optB88-vdW//rev-vdW-DF2 gives the reaction Ti(CH3)Cl3* → Ti(CH2)Cl3* + H* on Al-terminated γ-TiAl(110) precovered with 8.8 H per nm² (cell cross-section 1.37 nm^2) (remark: the same calculation in rev-vdW-DF2 missed its lab check on clean surfaces' barriers) an activation energy from the adsorbed reactant of 1.28 eV, a transition-state energy referenced to the vapour-phase reactant of -1.27 eV and a ΔE$_{TS}$ relative to the clean surface (gas-phase reference for both) of -0.30 eV.
r²SCAN+rVV10//rev-vdW-DF2 predicts that the reaction Ir(C2H4)2(Cp)* → Ir(C2H4)2* + (Cp)* on Ir(111) precovered with 1.2 (Cp) per nm² (cell cross-section 1.61 nm^2) (remark: the same calculation in rev-vdW-DF2 missed its lab check on clean surfaces' barriers; DFT didn't follow the whole path) has an activation energy from the adsorbed reactant of 0.88 eV.
optB88-vdW//rev-vdW-DF2 gives the reaction Cu(hfac)(vtms)* → Cu(vtms)* + hfac* on Al/Cu-terminated θ-CuAl2(101) (hfac: hexafluoroacetylacetonate, vtms: vinyltrimethylsilane, SiC5H12) (remark: the same calculation in rev-vdW-DF2 missed its lab check) an activation energy from the adsorbed reactant of 0.06 eV and a transition-state energy referenced to the vapour-phase reactant of -2.42 eV.
optB88-vdW//rev-vdW-DF2 predicts that the reaction SiH3N(CH3)2* → SiH2N(CH3)2* + H* on Si-terminated C54-TiSi2(111) precovered with 3.9 (Cp) per nm² (cell cross-section 1.82 nm^2) (remark: the same calculation in rev-vdW-DF2 missed its lab check on clean surfaces' barriers; it may split as it lands; the layer has a lower arrangement that the search missed; getting through the layer probably has a higher barrier) has an activation energy from the adsorbed reactant of 0.76 eV.
optB88-vdW//rev-vdW-DF2 predicts that cleavage of CH$_{4}$* into CH$_{3}$* and H* on RhAl(110) with Al/Rh termination and 7.9 preadsorbed CH$_{3}$ per nm² (cell cross-section 1.01 nm^2) (remark: the same calculation in rev-vdW-DF2 missed its lab check on clean surfaces' barriers) has an activation energy from the adsorbed reactant of 2.02 eV, an activation barrier for the back reaction starting from separately adsorbed products of 0.35 eV, a transition-state energy referenced to the vapour-phase reactant of 1.86 eV and a ΔE$_{TS}$ relative to the clean surface (gas-phase reference for both) of 1.09 eV.
optB88-vdW//rev-vdW-DF2 gives the reaction HCHO* → HCO* + H* on Ru(0001) precovered with 2.0 CH2CHCHCH2 per nm² (1.02 nm² cell) (remark: the same calculation in rev-vdW-DF2 missed its lab check on clean surfaces' barriers) an activation energy from the adsorbed reactant of 0.30 eV and a ΔE$_{TS}$ relative to the clean surface (gas-phase reference for both) of -0.02 eV.
RPBE//rev-vdW-DF2 gives the surface reaction Al(C$_{2}$H$_{5}$)$_{2}$_ads → Al(C$_{2}$H$_{5}$)_ads + C$_{2}$H$_{5}$_ads at the Al/Ru-terminated (110) surface of RuAl an activation energy from the adsorbed reactant of 0.03 eV.
rev-vdW-DF2 predicts that MoBr$_{2}$* dissociation to MoBr* + Br* over the hexagonal MoSi$_{2}$(10$\bar{1}$1) surface with Si termination (remark: this method missed its lab check) has an activation energy from the adsorbed reactant of 0.29 eV.